DFT results

compound	space group	case	theory	result	expt.
Cd5Zn2Te7	R3m	-	Stillinger-Weber (force field)	shear modulus (Hill average) 20.05 GPa; Young's modulus (Hill average) 52.54 GPa; elastic constant C11 78.71 GPa; elastic constant C12 33.89 GPa; elastic constant C13 29.27 GPa; elastic constant C33 73.57 GPa	-
Mn-Pt compound Mn<sub>3</sub>Pt	#223	-	r2SCAN	elastic constant C44 34.69 GPa; largest spin moment on one atom 3.823 μB; Poisson's ratio (Hill average) 0.316; longitudinal speed of sound in a polycrystal 4.288 km/s; transverse speed of sound in a polycrystal 2.225 km/s; elastic Debye temperature 299.4 K	Mn3Pt (Cu3Au type, Pm-3m): ordered moment = 3 μB (for Mn, 77 K, atomically ordered)
Nb-V-Pt compound Nb<sub>2</sub>VPt	#131	magnetic moments reversed on every other (001) plane	HSE06	net magnetic moment 0.00 μB/atom	-
Cd3ZnS3Te	P3m1	at 4 GPa	PBEsol+D3(BJ)	theoretical band gap 0.00 eV	-
Ti-Ir-Ru compound Ti<sub>2</sub>Ir<sub>3</sub>Ru<sub>3</sub>	#164	-	PBEsol	elastic constant C33 452.3 GPa; elastic constant C44 115.6 GPa; Poisson's ratio (Hill average) 0.316; longitudinal speed of sound in a polycrystal 5.566 km/s; transverse speed of sound in a polycrystal 2.885 km/s; elastic Debye temperature 398.9 K	-
scheelite-type LuVO4	I41/a	-	B1WC	theoretical band gap 3.98 eV	LuVO4 (I41/amd): band gap = 3.8 eV (single crystal)
InAl<sub>3</sub>P<sub>3</sub>Sb	#25	-	PBEsol	theoretical smallest direct gap 0.853 eV	-
InAl<sub>2</sub>GaSb<sub>3</sub>As	#6	(001) in-plane biaxial strain of -1%	r2SCAN	longest distance from Ga to its first shell of neighbours 2.716 Å; strain normal to the (001) plane 0.641 %	-